DFT-PBEsol predicts that Ag3CaGa (space group I4mm, tetragonal) (fixed SrAg3Ga cell) has a ρ0λ along c of 18.38 10⁻¹⁶ Ω m².
DFT-r2SCAN predicts that Hf3RuZn2 (space group P4/mmm, tetragonal) has a ρ0λ along c of 31.85 10⁻¹⁶ Ω m².
DFT-PBEsol predicts that Ge2In2La (space group P-3m1, trigonal) has a ρ0λ along c of 73.85 10⁻¹⁶ Ω m².
DFT-r2SCAN predicts that AuCuGe2La (space group I-4m2, tetragonal) has a ρ0λ along c of 17.41 10⁻¹⁶ Ω m².
DFT-PBEsol gives η-Hf3N2 a ρ0λ along c of 16.86 10⁻¹⁶ Ω m².
DFT-PBEsol predicts that Al3CuIrNi (space group P4mm, tetragonal) (remark: doubtful) has a ρ0λ along c of 36.27 10⁻¹⁶ Ω m².
DFT-PBEsol gives Nb3MoRu2 (space group P4/mmm) a ρ0λ along c of 14.83 10⁻¹⁶ Ω m², a ν_VRH of 0.358, a longitudinal sound speed in the polycrystalline material of 5.875 km s⁻¹, a transverse sound velocity vt of the polycrystalline aggregate of 2.765 km s⁻¹ and a ΘD (elastic) of 369.6 K.
DFT-r2SCAN predicts that Ca2CuIn (space group P4/mmm, tetragonal) (fixed Ca2AgIn cell) has a ρ0λ along c of 14.62 10⁻¹⁶ Ω m².
DFT-r2SCAN predicts that ordered Zr2In0.5Ga0.5 (space group I422, tetragonal) has a ρ0λ along c of 9.918 10⁻¹⁶ Ω m².
DFT-r2SCAN predicts that CCuS2V2 (space group P3m1, trigonal) has a ρ0λ along c of 41.34 10⁻¹⁶ Ω m².
DFT-r2SCAN predicts that Ag3AuSn2 (space group P-3m1, trigonal) (fixed Pd3AuSn2 cell) has a ρ0λ along c of 9.466 10⁻¹⁶ Ω m².
DFT-PBEsol predicts that LaSc2Si3 (space group P4/mmm, tetragonal) (fixed LaSc2Al3 cell) has a ρ0λ along c of 18.55 10⁻¹⁶ Ω m².
DFT-r2SCAN predicts that PtCu (space group P4mm) has a ρ0λ along c of 13.70 10⁻¹⁶ Ω m².
DFT-r2SCAN gives Al2Ni (space group I4/mcm, tetragonal) a ρ0λ along c of 14.60 10⁻¹⁶ Ω m².
DFT-r2SCAN gives AuTi2V2 (space group I4/mmm, tetragonal) a ρ0λ along c of 16.17 10⁻¹⁶ Ω m².
DFT-r2SCAN predicts that AuInSn (space group P42/mmc, tetragonal) has a ρ0λ along c of 14.02 10⁻¹⁶ Ω m² and an energy relative to the F-43m phase of 0.75 meV/atom.
DFT-PBEsol predicts that HfZrSn2As2 (space group P4mm) has a ρ0λ along c of 21.70 10⁻¹⁶ Ω m².
DFT-PBEsol predicts that AgAuIn (space group P4/nmm, tetragonal) has a ρ0λ along c of 12.36 10⁻¹⁶ Ω m².
DFT-PBEsol gives ordered Ba0.75Ca0.25 (space group P4/mmm, tetragonal) (fixed Ba3Sr cell) a ρ0λ along c of 25.35 10⁻¹⁶ Ω m².
DFT-r2SCAN gives AgCu2Pt (space group I-4m2, tetragonal) a ρ0λ along c of 9.716 10⁻¹⁶ Ω m².
DFT-r2SCAN predicts that Ag5In (space group R32, rhombohedral) has a ρ0λ along c of 11.46 10⁻¹⁶ Ω m².
DFT-r2SCAN predicts that MoRuW (space group P4/nmm, tetragonal) has a ρ0λ along c of 25.66 10⁻¹⁶ Ω m².
DFT-r2SCAN gives TaHfSi2P2 (space group P4mm) a ρ0λ along c of 57.98 10⁻¹⁶ Ω m².
DFT-PBEsol predicts that TiGaAs (space group P4/nmm) has a ρ0λ along c of 10.79 10⁻¹⁶ Ω m².
DFT-r2SCAN predicts that Mg4RhAu (space group P4/mmm) has a ρ0λ along c of 17.16 10⁻¹⁶ Ω m².
DFT-PBEsol gives SrSnP (space group P4/nmm) a ρ0λ along c of 71.82 10⁻¹⁶ Ω m².
DFT-r2SCAN gives Ca2Ga3Mg (space group R-3m, rhombohedral) (fixed Ca2MgAl3 cell) a ρ0λ along c of 15.63 10⁻¹⁶ Ω m².
DFT-PBEsol predicts that Mg5Ni (space group P4/mmm, tetragonal) has a ρ0λ along c of 10.98 10⁻¹⁶ Ω m².
DFT-PBEsol gives Pd3Te2 (space group R32, rhombohedral) a ρ0λ along c of 21.46 10⁻¹⁶ Ω m².
DFT-PBEsol gives Cu5Sn (space group R32) (on the lattice of Cu5Ge) a ρ0λ along c of 11.17 10⁻¹⁶ Ω m².
DFT-PBEsol gives Ga3NiRh2 (space group P4/mmm, tetragonal) (remark: doubtful: two programs disagree under PBEsol) a ρ0λ along c of 14.40 10⁻¹⁶ Ω m².
DFT-PBEsol predicts that AgAlZr2 (space group I4/mmm, tetragonal) (fixed Zr2ZnAl cell) (remark: doubtful) has a ρ0λ along c of 16.52 10⁻¹⁶ Ω m².